HSE06 on r2SCAN geometries run on bulk InP (F-43m) in which 3.12% of the indium sites are occupied by scandium (impurity density 6.1×10²⁰ cm⁻³), periodic array of neutral dopants, at the undoped r2SCAN+rVV10 lattice, no spin-orbit coupling (remark: not checked against measurements) finished: band center of the second-lowest Sc d-derived conduction-band level relative to E_VBM = 2.86 eV, onset of the second-lowest Sc d-derived conduction-band level above the VBM = 2.86 eV, upper band edge of the 2nd-lowest Sc d level in the CB above the VB edge = 2.86 eV, percent occupancy of the second-lowest Sc d resonant level in the conduction band = 0.0 %, Sc-projected weight of the second-lowest Sc d level within the conduction band = 47 %